Simulation summary

formula  space group  system  functional  remark  result
substrate-free HfO2 film 6 cation layers thick, cut parallel to the (001) plane of the monoclinic P21/c crystal  -  with 1 × (O replaced by 2 Cl) on each face per 26 Å² cell  r²SCAN+rVV10  not checked against measurements  average bond length d_avg of surface O coordinated to 4 metal atoms 2.17 Å; average q_Bader of surface O bound to 4 cations -1.34 e
non-crystalline In–Ga–Zn oxide with [In]:[Ga]:[Zn] = 3:1:2  -  Zn atom (bonded to 4 O; 3.58 Å from the defect) at an O vacancy (charge 0; the missing O was bonded to 2 In and 1 Ga; nearest metals Ga at 1.5 Å, In at 1.8 Å, In at 2.5 Å, Ga at 3.4 Å and Zn at 3.5 Å)  LAK on r²SCAN geometries  such values missed their lab check; a learned potential made the glass; the sign means little, as η is near 1  ⁶⁷Zn quadrupolar coupling constant C_Q 18.7 MHz
polar orthorhombic (Pca21) ZrO2 with Ba on 6.25% of the cation sites and compensating vacancies on 3.12% of the O sites  -  (111) film at +2% biaxial strain, one quasi-random Zr30Ba2O62 cell  r²SCAN+rVV10  the polar phase is strongly distorted  mass density 5.924 g/cm^3; effective polar phonon frequency 232 cm⁻¹
Si4O5N2/Si(001)  -  Si dangling bond (backed by three Si, a model of the Pb1 centre) near the interface, 1.0 Å into the Si from interface 2, total charge -1, reaction: Si-H + H in a bond of the channel → bare Si + H2  r2SCAN  one path at one site in one model; the bonds that change differ from those named; the same calculation in HSE06 missed its lab check  E_a (forward) 1.31 eV; reverse reaction barrier 0.45 eV; energy difference between final and initial states, E_f − E_i 0.85 eV
amorphous SiOCN with 11% H (modelled as Si40O40N18C10H14)  -  reaction Si-C + H2 → Si-H + H-C of one molecule with one Si-C bond, at the bond with the lowest transition state found  r²SCAN+rVV10  barely checked against measurements; the glass is a bond-switching model; probably about 0.2 eV too low, to judge by coupled cluster on molecules  ΔE‡ relative to the molecule's lowest minimum beside the bond 1.80 eV
Ga2O3 in the amorphous state  -  O atom (bonded to 3 Ga; 2.78 Å from the defect) at an O vacancy holding one H (charge +1; as H on metal; the missing O was bonded to 3 Ga; nearest metals Ga at 1.7 Å, Ga at 2.5 Å, Ga at 2.6 Å, Ga at 3.6 Å and Ga at 3.6 Å)  r2SCAN  not checked against measurements; a learned potential made the glass; includes a lasting rearrangement of the glass; without the cell's charged background, about 0.2 eV higher per unit of positive charge; with the core hole its sign may differ  initial-state oxygen 1s core-electron binding energy minus its mean value in the film without defects 0.20 eV; change in the atom's initial-state O 1s binding energy on introducing the defect 0.17 eV
SiO2 film on the Si(001) substrate in model 2  -  O dangling bond (backed by one Si) (charge -1; 2.6 Å into the amorphous SiO2 from the interface; nearest its centre are O at 0.0 Å, Si at 1.6 Å and Si at 1.8 Å) in a stack  PBEsol on HSE06 geometries  atoms' shifts narrowly missed their lab check; one small model of the interface  defect-induced initial-state O 1s binding-energy shift for one atom 3.7 Å from the defect center (2nd highest value among 3 site types at that distance) -0.52 eV; initial-state O 1s BE shift due to the defect for the atom with the highest of 3 distinct values 3.7 Å from its center -0.36 eV; initial-state Si 2p binding energy shift due to the defect, for a single atom 3.7 Å from the defect centre -0.53 eV; change in Si 2p binding energy on introducing the defect (initial-state model, single atom, lower in value of 2 kinds of site 4.0 Å from the defect centre) -0.74 eV; defect-induced Si 2p BE shift without final-state effects (one atom 4.0 Å from the defect center, higher signed value of the 2 site types there) -0.52 eV
hydroxylated α-cristobalite SiO2(101) (4.9 OH/nm², single silanols)  -  etch step (*NH)(*O)2SiF + HF(g) + HF(g) → (*NH)(*O)SiF2 + *OH + HF(g) (HF breaking the Si-O back bond, with a second HF as the proton's relay; NH in place of one of the site's O neighbours), 1.63 nm² cell  r²SCAN+rVV10  charges from the smooth valence density  partial charge (Bader) on the reacting oxygen at the transition state -1.60 e; partial charge (Bader) on the reacting silicon at the transition state 3.23 e
GaN (space group P63mc) doped with 2.7×10²¹ cm⁻³ Te (6.25% of the N sublattice)  -  periodic array of neutral dopants, at the undoped r2SCAN lattice, no spin-orbit coupling  r2SCAN  not checked against measurements; its carriers are neither clearly free nor bound; the conduction band edge is ill-defined  doping-induced shift of the lowest level of the split conduction band edge -0.667 eV; Bloch spectral weight of the lowest-lying level of the split CB edge 55 %; doping-induced shift of the second-lowest level of the split conduction band edge 0.984 eV; spectral weight of the second-lowest CBM-derived level 31 %
amorphous TiO2 with 4.1 OH per nm²  -  tricarbonyl(trimethylenemethane)ruthenium adsorbed on a full inhibitor layer of acetylacetone (enol) (bound by Hacac + OH* → C5H7O2* + H2O; 2.0 per nm²), 1.46 nm² cell  ωB97M-V//r²SCAN+rVV10  not checked against measurements; one patch of a glass that a learned potential made  molecular adsorption energy, E(surface + molecule) − E(surface) − E(molecule) -0.88 eV
Cu native-oxide surrogate, Cu2O(100) with 5.6 bridging OH per square nanometer  -  reaction O-H* + HfCp2Cl2 → O-Hf(C5H5)Cl2* + CpH (HfCp2Cl2 = dichlorobis(cyclopentadienyl)hafnium), 1.43 nm² cell  HSE06-D3(BJ)//r²SCAN+rVV10  r2SCAN+rVV10 missed its lab check on barriers  activation barrier relative to the adsorbed state 1.54 eV; E_TS − E(separated reactants) 0.09 eV
Al(CH3)2F* → Al(CH3)F* + CH3* on Al/Rh-terminated RhAl(110)  -  -  RPBE//rev-vdW-DF2  this method puts whole depositions too far uphill  ΔE_rxn (species adsorbed separately) -0.13 eV
Ru(0001) (clean surface)  -  reaction Ru(dmbd)(CO)3 → C9H9O3Ru* + H* (by C-H scission; Ru(dmbd)(CO)3 = tricarbonyl(2,3-dimethylbutadiene)ruthenium) at a full inhibitor layer of acetylacetone (enol) (bound by Hacac → C5H7O2* + ½ H2; 2.5 per nm²), 1.57 nm² cell  optB88-vdW//r²SCAN+rVV10  not checked against measurements; an unconfirmed saddle; its electronic state is in doubt  E_TS − E(separated reactants) 1.00 eV; activation barrier relative to the adsorbed state 1.94 eV; ΔE‡ shift of the TS level by the inhibitor (inhibited − uninhibited, best site on each) 3.87 eV
aqueous SiH3-SiH3  -  before any attack on the bond shown by the dash  B3LYP-D4/C-PCM  -  Si–Si distance to the leaving group 2.348 Å
Si(100)-(2×1), with one NH2 and one H on each dimer, and every NH2 on the same side of the row  -  etch step (*Si)2(*SiH)Si(NH2) + HF(g) + H2O(g) → (*Si)(*SiH)SiF(NH2) + *SiH + H2O(g) (HF breaking the Si-Si back bond, with H2O as the proton's relay), 1.18 nm² cell  HSE06-D3(BJ)//r²SCAN+rVV10  its k-points omit Γ, so the gap may be too wide  calculated band gap of the thin slab before the reaction step, including surface states 1.96 eV; vacuum-aligned HOMO level of the starting slab -4.82 eV; vacuum-aligned LUMO level of the starting slab -2.86 eV; calculated HOMO–LUMO gap of the thin slab at the transition state, including surface states 2.02 eV; calculated thin-slab band gap including surface states after the reaction step and removal of any gaseous product 2.10 eV; position of the slab's highest occupied electronic level after the step and loss of any gaseous product (vacuum level set to zero) -4.91 eV
the gas-phase dissociation Ni(C2H4)⁺ → Ni + C2H4⁺  -  -  ωB97M-V//ωB97X-D3(BJ)  not checked against measurements; unsure, as CCSD(T) disagrees  E_diss at 0 K 4.88 eV
a-InGaZnO4 at a low density of 5.24 g/cm³  -  O atom (bonded to 1 In and 2 Ga; 2.41 Å from the defect) at an O vacancy (charge 0; the missing O was bonded to 2 In, 1 Ga and 1 Zn; nearest metals Ga at 1.6 Å, Zn at 1.7 Å, In at 2.5 Å, In at 3.2 Å and Ga at 3.8 Å)  LAK on r²SCAN geometries  such values missed their lab check; a learned potential made the glass  electric quadrupole coupling constant C_Q of the O-17 nucleus 3.52 MHz
β-phase Si3N4 (0001) surface with areal densities of 6.0 NH2/nm² and 6.0 NH/nm²  -  band of the twist of NH2 bonded to Mo and Si (mixed with the wag of NH2 bonded to Mo and Si; one mode per cell) at the reacting site after the step Mo(CO)6 → Mo(CO)5* + CO, 1.5 nm² cell  PBEsol  not checked against measurements; the product may have lower forms  IR intensity per cell with the field normal to the surface 28 km/mol
CH2CHCH2* + O* -> CH2CCH2* + OH* on Mo (321)  -  -  r²SCAN+rVV10//rev-vdW-DF2  not checked against measurements  ΔE_rxn (species adsorbed separately) 0.66 eV
rutile SnO2  P42/mnm  point defect P_i  HSE06  a lower state may be missing; an unsure finite-size correction; the host's gap may be too narrow; this method missed its lab check  (+5/+3) charge transition level above the VBM 2.28 eV; (+5/+3) charge transition level below the CBM 0.58 eV
Cl absorbed interstitially just under the Al-terminated RuAl(100) surface  -  1.4 Cl atoms/nm², most stable site 2.15 to 4.3 Å deep  rev-vdW-DF2  -  lowest of the three Cl normal-mode frequencies in a rigid host 371 cm⁻¹; Cl vibrational frequency (second highest of three modes, frozen lattice) 371 cm⁻¹; wavenumber ν̃ of the highest of three localised chlorine vibrations in a static lattice 374 cm⁻¹
zinc blende GaAs  F-43m  point defect Al_Ga, neutral, 1e20 defects/cm³, 300 K, relaxation-time approximation  HSE06 (partly with r²SCAN force constants) + T-matrix and Boltzmann transport  the same calculation in r2SCAN missed its lab check  phonon frequency at 50% cumulative lattice thermal conductivity 1.7 THz; mean free path below which phonons carry 50% of the heat 250 nm
antipolar orthorhombic Hf0.5Zr0.5O2 (Pbca) with 12.5% of the cations replaced by Nb and 6.25% of the anions by N  -  stress-free, one quasi-random Hf14Zr14Nb4O60N4 cell  LDA  not checked against measurements  shortest axis of the pseudocubic unit cell 4.949 Å; pseudocubic lattice parameter b_pc, with a_pc ≤ b_pc ≤ c_pc 5.009 Å; long-axis lattice parameter of the pseudocubic cell 5.180 Å
CoSi2  Fm-3m  free-standing 1.24 nm thick (100) film, 9 atomic layers, both faces Si-terminated  PBEsol on rescaled r²SCAN geometries  this method missed its lab check on elements' work functions  Φ 4.82 eV